According to RPBE//r²SCAN+rVV10, an inhibitor layer of butylsilane (bound by SiH3(nBu) → SiC4H11* + ½ H2) on Cu (111), bare (1.48 nm² cell) (remark: r2SCAN+rVV10 missed its lab check on layers' densities and losses; a denser layer of further products may form) has a differential adsorption reaction energy per molecule, 5.4 → 6.1 molecules/nm² (negative = exothermic) of 1.44 eV.
According to rev-vdW-DF2//r²SCAN+rVV10, an inhibitor layer of phenol (bound by phenol + OH* → C6H5O* + H2O) on amorphous Al2O3 with 7.2 OH/nm² (1.11 nm² cell) (remark: r2SCAN+rVV10 missed its lab check on layers' densities and losses; one patch of a glass that a learned potential made; the slab has a lower form) has a differential adsorption reaction energy per molecule, 0 → 0.9 molecules/nm² (negative = exothermic) of -0.46 eV, a differential adsorption reaction energy per molecule, 0.9 → 1.8 molecules/nm² (negative = exothermic) of -0.39 eV, a differential adsorption reaction energy per molecule, 1.8 → 2.7 molecules/nm² (negative = exothermic) of -0.25 eV, a differential adsorption reaction energy per molecule, 2.7 → 3.6 molecules/nm² (negative = exothermic) of -0.28 eV and a differential adsorption reaction energy per molecule, 3.6 → 4.5 molecules/nm² (negative = exothermic) of 0.45 eV.